Formula & Space group & Method & Result \\
\hline
monoclinic Mn₂Pd₃Pt₂ & #12 & DFT (r2SCAN) & Mn 3d projected DOS at the Fermi level (states/eV per Mn atom) 0.27; Pd 4d projected DOS at the Fermi level (states/eV per Pd atom) 0.80; Pt 5d projected DOS at the Fermi level (states/eV per Pt atom) 0.97 \\
V3S4 & P63/m & DFT (r2SCAN) & V 3d projected DOS at the Fermi level (states/eV per V atom) 0.28; S 3p projected DOS at the Fermi level (states/eV per S atom) 0.049 \\
V4Pt2CN & P-3m1 & DFT (r2SCAN) & V 3d projected DOS at the Fermi level (states/eV per V atom) 0.86; Pt 5d projected DOS at the Fermi level (states/eV per Pt atom) 0.53; C 2p projected DOS at the Fermi level (states/eV per C atom) 0.045; N 2p projected DOS at the Fermi level (states/eV per N atom) 0.075 \\
orthorhombic BaMnN₃ & #63 & DFT (r2SCAN) & Ba 5d projected DOS at the Fermi level (states/eV per Ba atom) 0.055; Mn 3d projected DOS at the Fermi level (states/eV per Mn atom) 0.40; N 2p projected DOS at the Fermi level (states/eV per N atom) 0.12 \\
orthorhombic LaY₃Te₄ & #65 & r²SCAN+rVV10 & La 5d projected DOS at the Fermi level (states/eV per La atom) 0.88; La 4f projected DOS at the Fermi level (states/eV per La atom) 0.26; Y 4d projected DOS at the Fermi level (states/eV per Y atom) 0.94; Te 5s projected DOS at the Fermi level (states/eV per Te atom) 0.008; Te 5p projected DOS at the Fermi level (states/eV per Te atom) 0.079 \\
tetragonal NdCoIn₅ & #123 & DFT (r2SCAN) & Nd 5d projected DOS at the Fermi level (states/eV per Nd atom) 0.39; Co 3d projected DOS at the Fermi level (states/eV per Co atom) 0.72; In 5s projected DOS at the Fermi level (states/eV per In atom) 0.034; In 5p projected DOS at the Fermi level (states/eV per In atom) 0.18 \\
NdBe13 & Fm-3c & DFT (r2SCAN) & Nd 5d projected DOS at the Fermi level (states/eV per Nd atom) 0.61 \\
orthorhombic TaNb₂W₂ & #63 & DFT (r2SCAN) & Ta 5d projected DOS at the Fermi level (states/eV per Ta atom) 0.69; Nb 4d projected DOS at the Fermi level (states/eV per Nb atom) 0.74; W 5d projected DOS at the Fermi level (states/eV per W atom) 0.77 \\